| Crystal | Symmetry | System | Theory | Remark | Result | experiment |
|---|---|---|---|---|---|---|
| B3 zinc oxide | - | - | PBE0@PBE | - | calculated E$_{g}$ 3.16 eV | band gap = 3.27 eV (zinc blende) |
| YNi$_{2}$SiP | I4mm, no. 107 | - | r2SCAN | - | calculated E$_{g}$ 0.00 eV | - |
| CaCu$_{2}$P$_{2}$ (calcium copper phosphide) | I4/mmm, no. 139 | - | PET-OMat-S (machine-learned potential) | - | wavenumber of the lowest-lying optical phonon at the Brillouin zone centre (negative if imaginary) -34.14 cm⁻¹ | - |
| Mg$_{2}$ScIn intermetallic | P4/mmm, no. 123 | - | rVV10 | - | volume 22.2 A^3/atom | - |
| VNbP2 | Pmc21 | - | r2SCAN+SOC | - | volume 14.9 A^3/atom | - |
| In$_{4}$GaP$_{4}$As | Imm2, no. 44 | - | HSE06 | - | calculated smallest valence-to-conduction band gap at the same k-point 1.216 eV; harmonic mean of the directional hole effective masses 0.172 mₑ | - |
| hexagonal GST-147 | - | - | HSE06 | - | calculated E$_{g}$ 0.55 eV | GeSb4Te7 (amorphous): optical gap = 0.5 eV (film, optical transmission) |
| Nb$_{4}$AlSiN$_{2}$ | P-6m2, no. 187 | - | r2SCAN+rVV10 | doubtful: it includes the strain energy of another functional's geometry | formation energy per atom -0.84 eV atom⁻¹ | - |
| CaAg2Si2 | I4/mmm | - | LDA | - | D(E) averaged from about 0.2 eV below to about 0.2 eV above E$_{F}$ 0.265 states/eV per atom | - |
| lutetium scandate | P2$_{1}$/m, no. 11 | - | AM05 | - | calculated smallest valence-to-conduction band gap at the same k-point 4.136 eV | - |
| Pt$_{3}$Sn$_{2}$Pb intermetallic | R32, no. 155 | - | r2SCAN | - | volume 20.9 A^3/atom | - |
| Cr$_{2}$InB (chromium indium boride) | P6$_{3}$/mmc, no. 194 | on the lattice of Cr2AlB | PBEsol | - | wavenumber of the lowest-lying optical phonon at the Brillouin zone centre (negative if imaginary) 89.54 cm⁻¹ | - |
| Ba$_{3}$SrCa$_{4}$Sb$_{4}$ (barium strontium calcium antimonide) | Amm2, no. 38 | - | r2SCAN | - | formation energy per atom -1.14 eV atom⁻¹ | - |
| Mo$_{2}$IrSi$_{3}$ (molybdenum iridium silicide) | P4/mmm, no. 123 | +2% biaxial strain in the (110) plane | HSE06 | - | wavenumber of the lowest-lying optical phonon at the Brillouin zone centre (negative if imaginary) 36.19 cm⁻¹ | - |
| BaWF$_{6}$ (barium tungsten fluoride) | R-3m, no. 166 | - | r2SCAN | - | mean NN distance 2.055 Å; mean distance d$_{avg}$ of the 6 nearest atoms from the W site 1.952 Å | - |
| L10 TaIr | - | - | HSEsol | without LO-TO splitting | top zone-centre optical mode 184 cm⁻¹ | - |
| Ca$_{3}$AlO (calcium aluminum oxide) | Pm-3m, no. 221 | on the lattice of Ca3InO | PBEsol | - | calculated E$_{g}$ 0.00 eV | - |
| Sr$_{2}$SeTe | P4/mmm, no. 123 | - | PBEsol | without LO-TO splitting | top zone-centre optical mode 154 cm⁻¹ | - |
| Ca$_{2}$Sn$_{2}$AsP | P4mm, no. 99 | - | r2SCAN | - | formation energy per atom -0.86 eV atom⁻¹ | - |
| Ba3CaSe4 | P4/mmm | -4.5% uniaxial strain along [110], other dimensions held | HSE06 | - | calculated E$_{g}$ 2.58 eV | - |
| CuCd$_{2}$InSe$_{4}$ (copper cadmium indium selenide) | Cm, no. 8 | - | HSE06 | - | volume 26.9 A^3/atom | - |
| YCuSe$_{2}$ (yttrium copper selenide) | Pnma, no. 62 | - | r2SCAN+D3(BJ)-ATM | - | harmonic mean of the directional hole effective masses 0.493 mₑ | - |
| SrMg6Y | P4/mmm | - | r2SCAN | - | ρ(300 K) 20.1 μΩ·cm | - |
| Ba$_{4}$SbCl$_{5}$ | Immm, no. 71 | on the lattice of Ba4AsCl5 | HSE06 | - | calculated E$_{g}$ 1.80 eV | - |
| CsRbZnS (cesium rubidium zinc sulfide) | F-43m, no. 216 | - | r2SCAN | doubtful: two programs disagree under PBEsol | low-frequency dielectric constant 24.1 | - |
| CdHg2ZnTe3S | Cm | - | PBEsol | - | formation energy per atom -0.28 eV atom⁻¹ | - |
| CaAuAg intermetallic | Imma, no. 74 | on the lattice of CaRhAg | r2SCAN | - | D(E) averaged from about 0.2 eV below to about 0.2 eV above E$_{F}$ 0.536 states/eV per atom; ħω_p (directional average) 5.278 eV; direction-averaged ρλ 11.66 10⁻¹⁶ Ω m² | - |
| CdZn$_{4}$Se$_{3}$Te$_{2}$ | R3m, no. 160 | - | HISS | - | volume 26.0 A^3/atom | - |
| Ca$_{2}$La$_{4}$CoNi$_{3}$ intermetallic | Cm, no. 8 | +2% biaxial strain in the (001) plane | AM05 | - | volume 25.8 A^3/atom | - |
| Cu$_{3}$TaS$_{2}$Te$_{2}$ | Cmm2, no. 35 | -1.5% uniaxial strain along [010] | PBEsol | - | wavenumber of the lowest-lying optical phonon at the Brillouin zone centre (negative if imaginary) 68.03 cm⁻¹; mean high-frequency relative permittivity 8.455; static refractive index n(0) averaged over directions 2.908 | - |
| Cd$_{3}$Mg$_{2}$Se$_{2}$Te$_{3}$ | R3m, no. 160 | - | PBEsol | - | formation energy per atom -0.63 eV atom⁻¹ | - |
| Nb11Ni | Immm | - | r2SCAN | - | calculated E$_{g}$ 0.00 eV | - |